Computed values

NH-terminated TiN(111) (a full NH monolayer on the sites of the next N layer), reaction N-H* + HfCl4 → N-HfCl3* + HCl, 0.93 nm² slab cell, gas phase at 10 Pa by transition-state theory on rev-vdW-DF2//r²SCAN+rVV10 (remark: this method missed its lab check on sticking probabilities) → Arrhenius activation energy of the reaction from the adsorbed state (250 °C) 0.24 eV, log10 of the rate constant of the reaction from the adsorbed state in s⁻¹ (250 °C) 10.6, log10 of the reverse rate constant in s⁻¹ (250 °C) 7.0, log10 of the reaction probability per collision (250 °C) 0.0
amorphous Al2O3 surface bearing 7.2 OH groups per nm², reaction O-H* + AlMe2(OiPr) → O-AlMe(OiPr)* + CH4 (AlMe2(OiPr) = isopropoxodimethylaluminium) at a full inhibitor layer of bis(dimethylamino)dimethylsilane (bound by SiMe2(NMe2)2 + H* → SiC4H12N* + C2H7N; 1.8 per nm²), less one molecule per cell,, 1.11 nm² slab cell, gas phase at 10 Pa by transition-state theory on rev-vdW-DF2//r²SCAN+rVV10 (remark: not checked against measurements; one patch of a glass that a learned potential made; the slab has a lower form; with estimated vibrations) → Arrhenius activation energy of the reaction from the adsorbed state (250 °C) 0.52 eV, log10 of the rate constant of the reaction from the adsorbed state in s⁻¹ (250 °C) 8.9, log10 of the reverse rate constant in s⁻¹ (250 °C) -1.0, log10 of the reaction probability per collision (250 °C) 0.0
bare W(110), reaction HfCp(NMe2)3 → C11H22HfN3* + H* (by C-H scission; HfCp(NMe2)3 = (cyclopentadienyl)tris(dimethylamido)hafnium) at a full inhibitor layer of butylamine (bound by BuNH2 → C4H10N* + ½ H2; 6.1 per nm²), 1.48 nm² cell, gas at 10 Pa by transition-state theory on rev-vdW-DF2//r²SCAN+rVV10 (remark: not checked against measurements; from a constrained structure, not a true saddle; the inhibitors move aside, over an unknown barrier; with estimated vibrations) → Arrhenius activation energy of the reaction from the adsorbed state (250 °C) 8.11 eV, log10 of the rate constant of the reaction from the adsorbed state in s⁻¹ (250 °C) -69.9, log10 of the reaction probability per collision (250 °C) -85.0
amorphous SiO2 surface bearing 4.1 OH groups per nm², reaction Si(nBu)(OH)3 → C4H11O3Si* + H* (by O-H scission, opening one of the surface's Si-O bonds; Si(nBu)(OH)3 = butyltrihydroxysilane), 1.45 nm² slab cell, gas phase at 10 Pa by transition-state theory on ωB97M-V//r²SCAN+rVV10 (remark: r2SCAN+rVV10 missed its lab check on sticking probabilities; one patch of a glass that a learned potential made; the slab has a lower form) → Arrhenius activation energy of the reaction from the adsorbed state (250 °C) 0.89 eV, log10 of the rate constant of the reaction from the adsorbed state in s⁻¹ (250 °C) 4.8, log10 of the reverse rate constant in s⁻¹ (250 °C) 0.8, log10 of the forward rate per site in s⁻¹, ignoring the reverse reaction (250 °C) 1.1
clean Mo(110), reaction BuCHCH2 → C6H11* + H* (by C-H scission; BuCHCH2 = 1-hexene), 1.12 nm² slab cell, gas phase at 10 Pa by transition-state theory on r²SCAN+rVV10 (remark: this method missed its lab check on sticking probabilities) → Arrhenius activation energy of the reaction from the adsorbed state (250 °C) 0.34 eV, log10 of the prefactor of the reaction from the adsorbed state in s⁻¹ (250 °C) 13.1, log10 of the rate constant of the reaction from the adsorbed state in s⁻¹ (250 °C) 9.8, log10 of the reverse rate constant in s⁻¹ (250 °C) 3.0, log10 of the reaction probability per collision (250 °C) 0.0
Si0.5Ge0.5(100)-(2×1) slab with one H adsorbed on each atom of the surface dimers, reaction Si2H6 → SiH2(SiH3)* + H* (opening one of the surface's Si-Ge bonds), 1.22 nm² slab cell, gas phase at 10 Pa by transition-state theory on HSE06-D3(BJ)//r²SCAN+rVV10 (remark: r2SCAN+rVV10 missed its lab check on sticking probabilities; one random arrangement of the alloy; with estimated vibrations) → Arrhenius activation energy of the reaction from the adsorbed state (250 °C) 2.06 eV, log10 of the rate constant of the reaction from the adsorbed state in s⁻¹ (250 °C) -7.0, log10 of the reverse rate constant in s⁻¹ (250 °C) -7.2, log10 of the reaction probability per collision (250 °C) -18.3
amorphous WO3 with 4.1 OH/nm² (model of the native oxide on W), reaction O-H* + HfCp2Me2 → O-Hf(C5H5)2Me* + CH4 (HfCp2Me2 = bis(cyclopentadienyl)dimethylhafnium), 1.46 nm² slab cell, gas phase at 10 Pa by transition-state theory on optB88-vdW//r²SCAN+rVV10 (remark: r2SCAN+rVV10 missed its lab check on sticking probabilities; a lower path may exist; one patch of a glass that a learned potential made) → Arrhenius activation energy of the reaction from the adsorbed state (250 °C) 0.10 eV, log10 of the rate constant of the reaction from the adsorbed state in s⁻¹ (250 °C) 10.9, log10 of the reverse rate constant in s⁻¹ (250 °C) -11.7, log10 of the reaction probability per collision (250 °C) 0.0
amorphous HfO2 surface bearing 6.7 OH groups per nm², reaction [CHO2]* + HfCp(NMe2)3 → NMe2* + [CHO2]Hf(C5H5)(NMe2)2* (HfCp(NMe2)3 = (cyclopentadienyl)tris(dimethylamido)hafnium) at a full inhibitor layer of HCOOH (bound by HCOOH + OH* → CHO2* + H2O; 6.7 per nm²), less one molecule per cell,, 1.19 nm² slab cell, gas phase at 10 Pa by transition-state theory on rev-vdW-DF2//r²SCAN+rVV10 (remark: not checked against measurements; from a constrained structure, not a true saddle; one patch of a glass that a learned potential made; the top may be a constrained point on the way into the layer; with estimated vibrations) → Arrhenius activation energy of the reaction from the adsorbed state (250 °C) 0.57 eV, log10 of the rate constant of the reaction from the adsorbed state in s⁻¹ (250 °C) 2.6, log10 of the reverse rate constant in s⁻¹ (250 °C) 4.9, log10 of the forward rate per site in s⁻¹, ignoring the reverse reaction (250 °C) -5.4
amorphous TiO2 surface bearing 4.1 OH groups per nm², reaction O-H* + Ru(EtCp)2 → O-Ru(EtCp)* + EtCpH (Ru(EtCp)2 = bis(ethylcyclopentadienyl)ruthenium) at a full inhibitor layer of acetylacetone (enol) (bound by Hacac + OH* → C5H7O2* + H2O; 2.0 per nm²), less one molecule per cell,, 1.46 nm² slab cell, gas phase at 10 Pa by transition-state theory on r²SCAN+rVV10 (remark: not checked against measurements; one patch of a glass that a learned potential made; with estimated vibrations) → Arrhenius activation energy of the reaction from the adsorbed state (250 °C) 2.41 eV, log10 of the prefactor of the reaction from the adsorbed state in s⁻¹ (250 °C) 12.7, log10 of the rate constant of the reaction from the adsorbed state in s⁻¹ (250 °C) -10.5, log10 of the reverse rate constant in s⁻¹ (250 °C) 1.9, Arrhenius activation energy of desorption of the gaseous product (250 °C) 0.90 eV, log10 of the prefactor of desorption of the gaseous product in s⁻¹ (250 °C) 18.3
amorphous Ta2O5 with 4.7 OH per nm², reaction [C6H6N]* + MoCl5 → Cl* + [C6H6N]MoCl4 at a full inhibitor layer of aniline (bound by aniline + OH* → C6H6N* + H2O; 3.9 per nm²), less one molecule per cell,, 1.27 nm² cell, gas at 10 Pa by transition-state theory on rev-vdW-DF2//r²SCAN+rVV10 (remark: not checked against measurements; an unconfirmed saddle; one patch of a glass that a learned potential made; the adsorbed precursor is ionized, so this holds only at about one per cell; the slab has a lower form; with estimated vibrations) → Arrhenius activation energy of the reaction from the adsorbed state (400 °C) 0.67 eV, log10 of the rate constant of the reaction from the adsorbed state in s⁻¹ (400 °C) 7.0
amorphous Si3N4 with 4.3 NH2 and 4.3 NH per 100 Å² of surface, reaction [C2H3O2]* + Mo(MeCp)(CO)2(NO) → [C2H3O2]Mo(MeCp)(CO)(NO)* + CO (Mo(MeCp)(CO)2(NO) = dicarbonyl(methylcyclopentadienyl)(nitrosyl)molybdenum) at a full inhibitor layer of acetic acid (bound by AcOH + NH2* → C2H3O2* + NH3; 4.3 per nm²), less one molecule per cell,, 1.16 nm² slab cell, gas phase at 10 Pa by transition-state theory on optB88-vdW//r²SCAN+rVV10 (remark: not checked against measurements; its edge-sharing tetrahedra may be unusually reactive; one patch of a glass that a learned potential made; the slab has a lower form; with estimated vibrations) → Arrhenius activation energy of the reaction from the adsorbed state (250 °C) 1.55 eV, log10 of the rate constant of the reaction from the adsorbed state in s⁻¹ (250 °C) -1.9, log10 of the reverse rate constant in s⁻¹ (250 °C) 8.2, Arrhenius activation energy of desorption of the gaseous product (250 °C) 0.28 eV, log10 of the rate constant of desorption of the gaseous product in s⁻¹ (250 °C) 11.1, log10 of the reaction probability per collision (250 °C) -11.3
bare Ru(0001), reaction [C4H7O]* + MoCl5 → Cl* + [C4H7O]MoCl4* at a full inhibitor layer of butanal (bound by butanal → C4H7O* + ½ H2; 3.8 per nm²), 1.57 nm² cell, gas at 10 Pa by transition-state theory on r²SCAN+rVV10 (remark: not checked against measurements; from a constrained structure, not a true saddle; the adsorbed precursor is ionized, so this holds only at about one per cell; the rate leaves out the wait in a deeper state, so may be far too fast; the top may be a constrained point on the way into the layer; with estimated vibrations) → Arrhenius activation energy of the reaction from the adsorbed state (400 °C) 0.10 eV, log10 of the prefactor of the reaction from the adsorbed state in s⁻¹ (400 °C) 12.2, log10 of the rate constant of the reaction from the adsorbed state in s⁻¹ (400 °C) 11.5
clean Cu(111), reaction RuCp2 → C10H9Ru* + H* (by C-H scission; RuCp2 = bis(cyclopentadienyl)ruthenium) at a full inhibitor layer of butanethiol (bound by BuSH → C4H9S* + ½ H2; 6.1 per nm²), less one molecule per cell,, 1.48 nm² slab cell, gas phase at 10 Pa by transition-state theory on rev-vdW-DF2//r²SCAN+rVV10 (remark: not checked against measurements; with estimated vibrations) → Arrhenius activation energy of the reaction from the adsorbed state (250 °C) 2.16 eV, log10 of the rate constant of the reaction from the adsorbed state in s⁻¹ (250 °C) -8.1, log10 of the reverse rate constant in s⁻¹ (250 °C) 8.7, log10 of the reaction probability per collision (250 °C) -24.3
amorphous Si2N2O slab bearing NH2 (1.7 nm⁻²), OH (3.4 nm⁻²) and NH (3.4 nm⁻²), reaction Ge2H6 → Ge2H5* + H* (with the H going to the surface's N or O, opening one of the surface's Si-N bonds), 1.18 nm² slab cell, gas phase at 10 Pa by transition-state theory on r²SCAN+rVV10 (remark: this method missed its lab check on sticking probabilities; an unconfirmed saddle; its edge-sharing tetrahedra may be unusually reactive; one patch of a glass that a learned potential made; the saddle may be that of another motion; the slab has a lower form; with estimated vibrations) → Arrhenius activation energy of the reaction from the adsorbed state (250 °C) 1.61 eV, log10 of the prefactor of the reaction from the adsorbed state in s⁻¹ (250 °C) 11.2, log10 of the rate constant of the reaction from the adsorbed state in s⁻¹ (250 °C) -4.4, log10 of the reverse rate constant in s⁻¹ (250 °C) 1.7, log10 of the forward rate per site in s⁻¹, ignoring the reverse reaction (250 °C) -12.5